Simulation summary

Al$_{2}$Ga$_{6}$P$_{5}$Sb$_{3}$ (R3m, rhombohedral) was studied in DFT (PBEsol), where its volume equals 23.3 Å³/atom.